Computed values

At the ωB97X-D3(BJ) level, gaseous Ta(CH2SiMe3)Cl4 (name: tetrachloro(trimethylsilylmethyl)tantalum) shows a central atom–ligand distance d(Ta–C) of 2.085 Å, a length of the shortest bond between central Ta and ligand Cl of 2.280 Å, a longest centre–ligand distance r_max(Ta–Cl) of 2.319 Å, a smallest C–Ta–Cl valence angle of 89 deg, a maximum C–Ta–Cl valence angle of 117 deg and a narrowest Cl–Ta–Cl angle of 89 deg.
According to ωB97X-D3(BJ), an intermediate of the gas-phase ligand exchange TaCp(CO)4 + AlH3 → TaH(CO)4 + AlH2Cp (2S+1 = 1, both reactant-side and product-side bonds present) has a tantalum–carbon distance for the bond that the reaction cleaves of 2.48 Å, a Mayer bond index of the Ta-C bond that the reaction cleaves of 0.98, an aluminum–hydrogen distance for the bond that the reaction cleaves of 1.64 Å, a Mayer bond index of the Al-H bond that the reaction cleaves of 0.50, a Ta–H distance (bond formed in the reaction) of 1.92 Å and a MBO of the Ta–H bond that forms in the reaction of 0.41.